Q: What does PET-OMat-S (machine-learned potential) give for tetragonal ordered W$_{0.5}$Mo$_{2.5}$Pt (P$\bar{4}$m2, #115)?
A: The arithmetic mean of the Voigt and Reuss shear moduli is 76.56 GPa, the E$_{Hill}$ is 208.6 GPa, the C$_{11}$ is 412.4 GPa, the C$_{12}$ is 176.2 GPa, the C$_{13}$ is 169.1 GPa and the C$_{33}$ is 417.5 GPa.

Q: What does SevenNet-0 (machine-learned potential) give for TiNb2CN2 (P-6m2)?
A: The lowest optical-branch frequency at the BZ center (negative for an imaginary mode) is 117.0 cm^-1.